{"formula": "the reaction CoCp(CO)2* → Co(CO)2* + (Cp)* on Co/Si-terminated CoSi(100) precovered with 14.1 Si per nm²", "case": "1.56 nm² cell", "xc": "harmonic transition-state theory on rev-vdW-DF2", "remark": "this method missed its lab check on clean surfaces' barriers; the surface itself rearranges; the barrier may be too high, as the path starts above the reactants' lowest state; DFT didn't follow the whole path; may be too fast, as any rise to the separated fragments isn't counted", "log10 of the forward rate coefficient in s⁻¹ at 200 °C": 8.3, "log10 of the forward rate coefficient in s⁻¹ at 300 °C": 9.3, "log10 of the forward rate coefficient in s⁻¹ at 400 °C": 9.9}
{"formula": "reaction Cu(CH3CH(CH2)CH3)* + H* → Cu* + CH3CH(CH3)CH3* on Al/Cu-terminated η2-CuAl(001) (axes b < c < a)", "xc": "harmonic transition-state theory on optB88-vdW//rev-vdW-DF2", "remark": "the same calculation in rev-vdW-DF2 missed its lab check on barriers; a lower minimum lies just before the saddle", "log10 of the forward reaction rate per site in s⁻¹ at unit coverages and 200 °C": 0.2, "log10 of the forward reaction rate per site in s⁻¹ at unit coverages and 300 °C": 2.5, "log10 of the forward reaction rate per site in s⁻¹ at unit coverages and 400 °C": 4.1}
{"formula": "reaction SiH3Cl* → SiH3* + Cl* on Si-terminated tetragonal MoSi2(112) precovered with 3.6 (Cp) per nm²", "case": "cell cross-section 1.65 nm^2", "xc": "harmonic transition-state theory on optB88-vdW//rev-vdW-DF2", "remark": "the same calculation in rev-vdW-DF2 missed its lab check on clean surfaces' barriers; the barrier may be too high, as the path starts above the reactants' lowest state; the layer rearranges into a higher form than its reference, and a lower one may exist; the search may have missed a lower arrangement of the layer", "log10 of the forward rate coefficient in s⁻¹ at 200 °C": -2.0, "log10 of the forward rate coefficient in s⁻¹ at 300 °C": 0.4, "log10 of the forward rate coefficient in s⁻¹ at 400 °C": 2.0, "log10 of the reactive sticking coefficient at 300 °C, neglecting site blocking by the layer": -12.1}
{"formula": "the reaction SiH2Br2* → SiHBr2* + H* on Si-terminated Mo5Si3(110)", "xc": "harmonic transition-state theory on RPBE//rev-vdW-DF2", "remark": "it probably has a faster way to split; no saddle was found on the path", "log10 of the forward rate coefficient in s⁻¹ at 200 °C": 12.9, "log10 of the forward rate coefficient in s⁻¹ at 300 °C": 13.0, "log10 of the forward rate coefficient in s⁻¹ at 400 °C": 13.0, "log10 of the reverse rate coefficient in s⁻¹ per surface site at 300 °C, for unit coverages of the reacting species": 6.3, "log10 of the reactive sticking probability at 300 °C": -0.2}
{"formula": "the reaction Sc(MeCp)3* → Sc(MeCp)2* + (MeCp)* on Al/Sc-terminated Al3Sc(111) precovered with 2.5 CH3CH(CH2)CH3 per nm²", "case": "2.03 nm² cell", "xc": "harmonic transition-state theory on r2SCAN+rVV10//rev-vdW-DF2", "remark": "the same calculation in rev-vdW-DF2 missed its lab check on clean surfaces' barriers; the barrier may be too high, as the path starts above the reactants' lowest state; only an estimate, as no saddle converged; may be too fast, as any rise to the separated fragments isn't counted", "log10 of the forward rate coefficient in s⁻¹ at 200 °C": -2.0, "log10 of the forward rate coefficient in s⁻¹ at 300 °C": 0.6, "log10 of the forward rate coefficient in s⁻¹ at 400 °C": 2.3}
{"formula": "surface reaction CH2NH2* → CH2* + NH2* over Al-terminated D0_23-ZrAl3(110)", "xc": "harmonic transition-state theory on rev-vdW-DF2", "remark": "this method missed its lab check on barriers", "log10 of the forward rate coefficient in s⁻¹ at 200 °C": -1.4, "log10 of the forward rate coefficient in s⁻¹ at 300 °C": 1.4, "log10 of the forward rate coefficient in s⁻¹ at 400 °C": 3.4, "log10 of the reverse rate coefficient in s⁻¹ per surface site at 300 °C, for unit coverages of the reacting species": -10.2}
{"formula": "reaction Ru(Me-amd)2(CO)2* → Ru(CH3NC(CH3)NCH2)(Me-amd)(CO)2* + H* on Ru(10-15) precovered with 5.9 Al per nm²", "case": "1.69 nm² cell, Me-amd: N,N'-dimethylacetamidinate", "xc": "harmonic transition-state theory on rev-vdW-DF2", "remark": "this method missed its lab check on clean surfaces' barriers; may be too fast, as any rise to the separated fragments isn't counted", "log10 of the forward rate coefficient in s⁻¹ at 200 °C": 7.4, "log10 of the forward rate coefficient in s⁻¹ at 300 °C": 8.6, "log10 of the forward rate coefficient in s⁻¹ at 400 °C": 9.4, "log10 of the reactive sticking probability at 300 °C": 0.0}
{"formula": "the reaction HCOOH* → COOH* + H* on Rh(111) precovered with 3.0 CH2CHCH2 per nm²", "case": "1.01 nm² cell", "xc": "harmonic transition-state theory on rev-vdW-DF2", "remark": "this method missed its lab check on clean surfaces' barriers", "log10 of the forward rate coefficient in s⁻¹ at 200 °C": 9.4, "log10 of the forward rate coefficient in s⁻¹ at 300 °C": 10.0, "log10 of the forward rate coefficient in s⁻¹ at 400 °C": 10.4}
{"formula": "the reaction MoOCl4* → MoOCl3* + Cl* on Si-terminated Mo3Si(110) precovered with 14.8 H per nm²", "case": "1.35 nm² cell", "xc": "harmonic transition-state theory on RPBE//rev-vdW-DF2", "remark": "the layer rearranges into a higher form than its reference, and a lower one may exist; it may split as it lands; the saddle has no imaginary mode on a rigid slab; may be too fast, as any rise to the separated fragments isn't counted", "log10 of the forward rate coefficient in s⁻¹ at 200 °C": 11.2, "log10 of the forward rate coefficient in s⁻¹ at 300 °C": 11.5, "log10 of the forward rate coefficient in s⁻¹ at 400 °C": 11.6}
{"formula": "elementary step AlF2* + * → AlF* + F* on NiAl(100) with Al termination", "xc": "harmonic transition-state theory on rev-vdW-DF2", "remark": "this method missed its lab check on barriers", "log10 of the forward rate coefficient in s⁻¹ at 200 °C": 8.7, "log10 of the forward rate coefficient in s⁻¹ at 300 °C": 9.4, "log10 of the forward rate coefficient in s⁻¹ at 400 °C": 10.0, "log10 of the reverse rate coefficient in s⁻¹ per surface site at 300 °C, for unit coverages of the reacting species": 5.9}
{"formula": "PF3(a) → PF2(a) + F(a) on CoSi2(110)-Co/Si", "xc": "harmonic transition-state theory on optB88-vdW//rev-vdW-DF2", "remark": "the same calculation in rev-vdW-DF2 missed its lab check on barriers", "log10 of the forward rate coefficient in s⁻¹ at 200 °C": 3.4, "log10 of the forward rate coefficient in s⁻¹ at 300 °C": 5.0, "log10 of the forward rate coefficient in s⁻¹ at 400 °C": 6.1, "log10 of the reverse rate coefficient in s⁻¹ per surface site at 300 °C, for unit coverages of the reacting species": 5.0, "log10 of the reactive sticking probability at 300 °C": -0.1}
{"formula": "the reaction CHCHCHCHC* → CCHCHCHC* + H* on Al/Cu-terminated θ-CuAl2(101)", "xc": "harmonic transition-state theory on r2SCAN+rVV10//rev-vdW-DF2", "remark": "the same calculation in rev-vdW-DF2 missed its lab check on barriers; the surface itself rearranges", "log10 of the forward rate coefficient in s⁻¹ at 200 °C": 0.5, "log10 of the forward rate coefficient in s⁻¹ at 300 °C": 2.7, "log10 of the forward rate coefficient in s⁻¹ at 400 °C": 4.3, "log10 of the reverse rate coefficient in s⁻¹ per surface site at 300 °C, for unit coverages of the reacting species": 3.6}